Simulation summary

bare cubic TaN(100), distorted, surface Ta atom (bonded to 3 N, and to N of the adsorbate; level with the adsorbate-free surface's top heavy atom) beside reacted NF3 (split into N (on Ta) and 3 × F (on Ta)), coverage 0.65 per nm² by RPBE ΔSCF on r2SCAN+rVV10 geometries (remark: its lab check passed, but had no case like this; the thin slab distorts; the surface is metastable, as it has a lower form; the slab is probably too thin, so it may be 0.4 eV off; other products may be lower) -> ΔE_B(Ta 4f7/2) relative to the substrate line -0.44 eV